Calculated properties

Within RPBE//r²SCAN+rVV10, the ligand transfer O* + SiF4 → O-SiF3* + F*, which hands F to a top Si atom (originally bonded to 4 O) on amorphous SiO2 with 1.4 free OH per nm² (1.45 nm² surface cell) (remark: not checked against measurements; one patch of a glass that a learned potential made; the site is in a strained three-membered ring; the surface is metastable, as it has a lower form) is found to have an activation barrier (from the adsorbed state) of 1.07 eV, a transition-state energy (relative to the separated reactants) of 1.45 eV, a reverse barrier of 2.41 eV and an overall barrier (largest rise from any state to a later one) of 1.45 eV.